Computed values

HSE06-D3(BJ)//r2SCAN+rVV10 with a ωB97M-V cluster correction run on H-covered Si(001)-(2×1) with rebonded SB step edges, apart from the reacting sites, reaction Br* + H* → HBr(g) (recombinative desorption) at the two atoms of the upper terrace's last dimer (Si-Br and Si-H), surface supercell of 4.73 nm² (remark: r2SCAN+rVV10 missed its lab check on barriers; a structure isn't fully relaxed; no saddle was found) finished: activation barrier = 3.13 eV
r2SCAN on HSE06 geometries run on magnesium oxide (MgO), Na_Mg–Ga_Mg pair, charge -1, spin 1/2, about C2v symmetry, nucleus: Mg with 6 O at 2.05 to 2.11 Å, 4.24 Å from the atom with the most spin, mean of 2 alike (remark: this charge is never the stable one) finished: quadrupole coupling eQVzz/h of ²⁵Mg = -2.25 MHz, net spin on the atom (in its Voronoi cell) = 0.009 electrons
RPBE-D3//r2SCAN+rVV10 run on CF4 on GaN(0001), top Ga atoms three-quarters NH2-terminated and one-quarter NH3-terminated, undissociated, 0.95 molecules/nm² (remark: not checked against measurements; the slab has an unscreened polarization field) finished: adsorption energy (negative if bound) = -0.12 eV
DD-r2SCAN run on zinc oxide (ZnO), H_i–Sn_Zn pair, ground-state configuration in each charge state (remark: not checked against measurements) finished: lowest principal value of the elastic dipole (positive if it expands the crystal) (charge +1, Fermi level at the valence band top) = 11.3 eV, middle principal value of the elastic dipole (positive if it expands the crystal) (charge +1, Fermi level at the valence band top) = 12.8 eV, highest principal value of the elastic dipole (positive if it expands the crystal) (charge +1, Fermi level at the valence band top) = 18.1 eV
HSE06 on r2SCAN geometries run on a-In-Zn-O (cation ratio In:Zn = 2:1), In atom (with a share of the trapped electrons; neighbours O at 2.11, 2.14, 2.17 and 2.19 Å; nearest metal In at 2.92 Å; 4.39 Å from the defect) at interstitial H (charge -1; as a hydroxyl; nearest metals Zn at 2.5 Å, Zn at 2.6 Å, Zn at 2.6 Å, In at 2.7 Å and In at 2.8 Å) (remark: such values missed their lab check, which had only other elements; a learned potential made the glass; it may ionize in a larger cell; metals trap two of the electrons, and in HSE06 such forms are almost never as stable as charge +1) finished: quadrupole coupling C_Q of ¹¹⁵In = 146 MHz, field-gradient asymmetry η = 0.32
DFT (PBEsol) run on intermetallic Ni3Al in Pm-3m, Cu3Au-type (L1_2), tensile loading in the [100] direction, zero transverse and shear stresses (remark: past the first instability in PBEsol) finished: distance between the Ni-Ni neighbours that the load stretches most (at 27.5% tensile strain) = 2.794 Å, distance between the Ni-Ni neighbours that the load stretches most (at 30% tensile strain) = 2.828 Å, distance between the Ni-Ni neighbours that the load stretches most (at 32.5% tensile strain) = 2.861 Å, distance between the Ni-Ni neighbours that the load stretches most (at 35% tensile strain) = 2.896 Å, distance between the Ni-Ni neighbours that the load stretches most (at 37.5% tensile strain) = 2.930 Å, distance between the Ni-Ni neighbours that the load stretches most (at 40% tensile strain) = 2.965 Å
CCSD(T)//ωB97X-D3(BJ) run on gaseous Y(NH2)(NMe2)2, name: amidobis(dimethylamido)yttrium (remark: not checked against measurements) finished: vertical ionization energy = 7.59 eV, adiabatic ionization energy = 7.07 eV, adiabatic electron affinity = 0.42 eV, anion vertical detachment energy = 0.68 eV
r2SCAN+rVV10 run on amorphous HfO2 with an areal OH density of 6.7 groups/nm², reaction O-Hf(C5H5)(NMe2)2* + H2O → O-Hf(C5H5)(NMe2)(OH)* + HNMe2 (co-reactant's ligand exchange; following O-H* + HfCp(NMe2)3 → O-Hf(C5H5)(NMe2)2* + HNMe2; the grafted Hf is bonded to one O and one OH of the surface), surface supercell of 1.19 nm² (remark: one patch of a glass that a learned potential made) finished: H-N distance at the transition state (a bond that the reaction forms) = 2.14 Å, Hf-O distance at the transition state (a bond that the reaction forms) = 2.95 Å, O-H distance at the transition state (a bond that the reaction breaks) = 0.97 Å, Hf-N distance at the transition state (a bond that the reaction breaks, shorter of two) = 2.15 Å, Hf-N distance at the transition state (a bond that the reaction breaks, longer of two) = 3.66 Å, lower bound on the transition state's imaginary frequency = 87 cm-1
PBE0-D3(BJ) on r2SCAN+rVV10 geometries run on amorphous La2O3 network, reaction La-O + HBr → La-Br + H-O of one molecule with one La-O bond, a single bond of length 2.53 Å selected for low TS energy, target La bound to 6 O, departing O bound to 4 La at 98°, 106° and 139° from the bond (remark: a learned potential made the glass) finished: calculated gap of the cell at Γ (before the molecule comes) = 5.51 eV
r2SCAN ΔSCF on r2SCAN+rVV10 geometries run on bare W(110), C atom (bonded to H and 2 C, and to 2 W of the surface) of intact adsorbed Mo(C6H6)2, coverage 0.88 per nm² (remark: not checked against measurements; partly dissociated, with a bond stretched by over 18%) finished: core-level C 1s binding-energy shift (relative to C bonded to H, 2 C and Mo in gaseous Mo(C6H6)2, after adding the adsorbate-free surface's work function) = -0.59 eV, initial-state part of the C 1s shift (relative to C bonded to H, 2 C and Mo in gaseous Mo(C6H6)2, after adding the adsorbate-free surface's work function) = 1.87 eV, final-state (screening) part of the C 1s shift (relative to C bonded to H, 2 C and Mo in gaseous Mo(C6H6)2, after adding the adsorbate-free surface's work function) = -2.46 eV
transition-state theory on rev-vdW-DF2//r2SCAN+rVV10 run on bare Ge(100), with buckled dimers (p(2×2)), reaction NH3 → NH2* + H* (dissociative adsorption), 1.28 nm² cell (remark: r2SCAN+rVV10 missed its lab check on barriers) finished: log10 of the rate of crossing the barrier in s⁻¹ (from the gas at 1 Torr, per free site, 200 °C) = 0.0, log10 of the rate of crossing the barrier in s⁻¹ (from the gas at 1 Torr, per free site, 300 °C) = 0.3, log10 of the rate of crossing the barrier in s⁻¹ (from the gas at 1 Torr, per free site, 400 °C) = 0.6, log10 of the rate constant of crossing the barrier in s⁻¹ (from the adsorbed state, 100 °C) = -2.0, log10 of the rate constant of crossing the barrier in s⁻¹ (from the adsorbed state, 200 °C) = 1.0, log10 of the rate constant of crossing the barrier in s⁻¹ (from the adsorbed state, 300 °C) = 2.9
r2SCAN on HSE06 geometries run on alpha-Al2O3 in R-3c, Hf on Al's site next to Mg on Al's site, charge +1, spin 1/2, about C1 symmetry, nucleus: Al with 6 O at 1.85 to 1.95 Å, 3.28 Å from the atom with the most spin (remark: the sign means little, as η is near 1) finished: quadrupole coupling eQVzz/h of ²⁷Al = 1.82 MHz
rev-vdW-DF2 run on Hf(CH3)2(NH3)Cp2 adsorbed on Hf/N-terminated HfN(100) (remark: an adsorbate's ring lies on the surface, and has nearly left its metal) finished: shortest bond from adsorbate Hf to surface N = 2.15 Å, shortest bond from adsorbate Hf to surface Hf = 3.08 Å, shortest bond from adsorbate C to surface Hf = 2.35 Å, shortest bond from adsorbate H to surface Hf = 2.31 Å, longest Hf-C bond length within the adsorbate = 2.62 Å, longest C-C bond length within the adsorbate = 1.50 Å
LAK on r2SCAN geometries run on amorphous Ga-Zn oxide (Ga:Zn = 1:5), Ga atom (neighbours O at 1.86, 1.91 and 1.93 Å; nearest metal Zn at 3.02 Å; 1.8 Å from the defect) with the most spin in its sphere at an O vacancy holding one H (charge 0; as H on metal; the missing O was bonded to 1 Ga and 2 Zn; nearest metals Ga at 1.8 Å, Zn at 1.9 Å, Zn at 1.9 Å, Zn at 3.2 Å and Zn at 3.3 Å) (remark: a learned potential made the glass; it may ionize in a larger cell; this form is never the stable one in HSE06) finished: net s spin on the atom (in its PAW sphere) = 0.180 electrons, net p spin on the atom (in its PAW sphere) = 0.111 electrons, net d spin on the atom (in its PAW sphere) = -0.004 electrons
r2SCAN on r2SCAN+rVV10 geometries run on clean Mo(110) surface, intact adsorbed WOCl4, 0.89 nm⁻² coverage (remark: partly dissociated, with a bond stretched by over 18%; at best metastable, as a reacted form is lower) finished: work function with the adsorbate = 5.15 eV
r2SCAN on HSE06 geometries run on β-Ga2O3 in C2/m, Fe_Ga, charge -1, spin 2, on the Ga site with 6 O at a mean 2.00 Å, about Cs symmetry, nucleus: Ga with 6 O at 1.95 to 2.10 Å, 3.11 Å from the atom with the most spin, mean of 2 alike finished: quadrupole coupling eQVzz/h of ⁶⁹Ga = 13.0 MHz, net spin on the atom (in its Voronoi cell) = 0.001 electrons
r2SCAN with semicore states run on In-Ga-Zn oxide (amorphous, 1:2:1 metal atomic ratio), O atom (bonded to 1 In and 3 Ga at 1.88 to 2.38 Å), melt-quench model no. 7, without defects (remark: such values missed their lab check; a learned potential made the glass) finished: quadrupole coupling C_Q of ¹⁷O = 2.21 MHz
r2SCAN+rVV10//rev-vdW-DF2 run on dissociation of adsorbed Cu(hfac)(cod) into adsorbed Cu(cyclo[CCH2CH2CHCHCH2CH2CH])(hfac) and adsorbed H on Al-terminated θ-CuAl2(001) carrying 3.8 preadsorbed CH3 per nm², 1.83 nm² cell, cod: 1,5-cyclooctadiene, hfac: hexafluoroacetylacetonate (remark: the same calculation in rev-vdW-DF2 missed its lab check on clean surfaces' barriers; the surface itself rearranges; a bond is so stretched that an adsorbate may be little more than its pieces; an adsorbed state may be short-lived; it may split as it lands; the search may have missed a lower arrangement of the layer; the barrier may be too low, as DFT didn't follow the whole path) finished: activation barrier from the adsorbed reactant = 1.31 eV
DFT (r2SCAN) run on amorphous In-Ga-Zn oxide (In:Ga:Zn = 3:1:2), O atom (bonded to 2 In and 1 Ga; 3.37 Å from the defect) at an O vacancy with one H 2.1 Å away (charge -1; as H on metal; the missing O was bonded to 3 In; the metals nearest to the vacant site are In at 1.8 Å, In at 2.1 Å, In at 2.5 Å, In at 3.7 Å and In at 3.7 Å) (remark: such values missed their lab check; a learned potential made the glass; the structure isn't a minimum in HSE06; it may ionize in a larger cell; metals trap two of the electrons, and in HSE06 such forms are almost never as stable as charge +1) finished: quadrupole coupling C_Q of ¹⁷O = 5.38 MHz, field-gradient asymmetry η = 0.34
r2SCAN on r2SCAN+rVV10 geometries run on amorphous Na2Si2O5, one triplet O2 molecule, at one cell's lowest site, centred 2.32 Å from the nearest atom of the undisturbed glass, closest contact O to Na 2.45 Å (remark: not checked against measurements; a learned potential made the glass; the search can miss sites where the gas takes an electron or reacts) finished: solution energy (from the free gas, negative if bound) = 0.24 eV
rev-vdW-DF2 run on β-Si3N4(0001) with surface densities of 6.0 nm⁻² for NH2 and 6.0 nm⁻² for NH, band of the Si-N stretch of NH bonded to Hf and Si (one mode per cell) at the reacting site after the step N-H* + Hf(NMe2)4 → N-Hf(NMe2)3* + HNMe2, simulation cell of 1.5 nm² (remark: not checked against measurements; the product may have lower forms) finished: infrared intensity (per cell, field normal to the surface) = 29 km/mol
DD-PBE0 on HSE06 geometries run on antiferrodistortive SrTiO3, Ag_Ti, charge -2, spin 1/2, about Ci symmetry, nucleus: Ti with 6 O at 1.84 to 2.01 Å, 3.89 Å from the atom with the most spin, mean of 2 alike (remark: some of the distortion may be the host's own) finished: net spin on the atom (in its Voronoi cell) = 0.021 electrons
DFT (r2SCAN) run on molybdenum silicide (Mo3Si) in Pm-3n, Cr3Si-type crystal, [010] shear loading on (001), cell otherwise free to relax (remark: past the first instability in r2SCAN) finished: volume change (at 31.5% shear strain) = 4.0 %, volume change (at 35% shear strain) = 5.0 %, volume change (at 38.5% shear strain) = 6.1 %, volume change (at 42% shear strain) = 7.5 %
DFT (r2SCAN) run on a-In-Zn-O (cation ratio In:Zn = 5:1), O atom (bonded to 3 In and 1 Zn; 3.60 Å from the defect) at an O vacancy (charge 0; the missing O was bonded to 1 In and 2 Zn; nearest metals Zn at 1.6 Å, Zn at 1.6 Å, In at 1.8 Å, In at 3.1 Å and In at 3.6 Å) (remark: not checked against measurements; a learned potential made the glass; with the core hole its sign may differ) finished: initial-state O 1s binding-energy shift (relative to its element's mean in the defect-free film) = 0.37 eV, initial-state O 1s binding-energy shift (relative to the same atom without the defect) = 0.01 eV